| Crystal | System | Theory | Remark | Isotropic ²⁹Si hyperfine coupling a [MHz] | Axial ²⁹Si hyperfine coupling b (A∥ = a + 2b) [MHz] |
|---|---|---|---|---|---|
| 4H-carborundum | complex formed by a C vacancy and vanadium incorporated on the Si sublattice, 4H polytype, charge 0, spin 1/2, on the hexagonal site of C and the hexagonal site of Si, about Cs symmetry, nucleus: Si with 3 C at 1.88 to 1.93 Å, 2.72 Å from the atom with the most spin | PBEsol on HSE06 geometries | the isotropic part lacks core polarization | 73.9 | 6.76 |